Calculated properties

With PBE0, we obtain for Hg6S2SeTe3 [P3m1] (remark: doubtful: the run may have ended in a false, metastable or unconverged electronic or spin state) a computed minimum direct band gap of 0.593 eV.